| Compound | Space group | Method | N(E) within ~0.2 eV of EF [states/eV per atom] |
|---|---|---|---|
| SnInAu2Ba | I-4m2 | r²SCAN+SOC | 0.435 |